Computed values

Crystal  Symmetry  Theory  Result
SrB$_{2}$Se$_{4}$  P2$_{1}$/c, monoclinic  r2SCAN shifted to the HSE06 gap  refractive index at 589 nm (at 54° from a) 2.43; refractive index at 589 nm (at 34° from c) 2.47; refractive index at 589 nm (along b) 2.51
C$_{10}$H$_{10}$Cd$_{2}$N$_{4}$O$_{10}$  P2$_{1}$/c, monoclinic  r2SCAN+rVV10 shifted to the HSE06 gap  refractive index at 589 nm (along b) 1.61; refractive index at 589 nm (at 16° from a) 1.78; refractive index at 589 nm (at 22° from c) 1.88
CaTh(BO$_{3}$)$_{2}$  R-3, rhombohedral  r2SCAN shifted to the HSE06 gap  refractive index at 589 nm (across c) 1.77; refractive index at 589 nm (along c) 1.71
Au(H$_{5}$O$_{2}$)(NO$_{3}$)$_{4}$·H$_{2}$O  C2/c, monoclinic  r2SCAN+rVV10 shifted to the HSE06 gap  refractive index at 589 nm (along b) 1.71; refractive index at 589 nm (at 13° from c) 1.83; refractive index at 589 nm (at 40° from a) 1.90
Sm$_{3}$CuSiS$_{7}$  P6$_{3}$, hexagonal  r2SCAN shifted to the HSE06 gap  refractive index at 589 nm (across c) 2.75; refractive index at 589 nm (along c) 2.64
SrNbSbO6  P-31c  r2SCAN shifted to the HSE06 gap  refractive index at 589 nm (across c) 2.01; refractive index at 589 nm (along c) 1.88
Cu$_{6}$NbVSe$_{8}$  P-42m, tetragonal  r2SCAN shifted to the HSE06 gap  refractive index at 589 nm (across c) 3.24; refractive index at 589 nm (along c) 3.22
Ba$_{2}$CaFeV$_{2}$F$_{14}$  C2/c, monoclinic  r2SCAN+U shifted to the HSE06 gap  refractive index at 589 nm (at 37° from c) 1.58; refractive index at 589 nm (at 36° from a) 1.59; refractive index at 589 nm (along b) 1.59
Hg$_{2}$P$_{2}$O$_{7}$·2H$_{2}$O  P-1, triclinic  r2SCAN shifted to the HSE06 gap  refractive index at 589 nm (at 34° from a) 1.74; refractive index at 589 nm (at 51° from b) 1.76; refractive index at 589 nm (nearly perpendicular to the ab plane) 1.79
BaLaBiNiO$_{6}$  P1, triclinic  r2SCAN+U shifted to the HSE06 gap  refractive index at 589 nm (at 29° from c) 2.41; refractive index at 589 nm (at 43° from b) 2.42; refractive index at 589 nm (at 61° from c) 2.47
Ca$_{3}$TeO$_{4}$Br$_{2}$  Amm2, orthorhombic  r2SCAN shifted to the HSE06 gap  refractive index at 589 nm (along a) 1.96; refractive index at 589 nm (along b) 1.96; refractive index at 589 nm (along c) 1.85
CaLaCoFeO6  Pc  r2SCAN+U shifted to the HSE06 gap  refractive index at 589 nm (at 22° from a) 2.63; refractive index at 589 nm (along b) 2.69; refractive index at 589 nm (at 57° from c) 2.71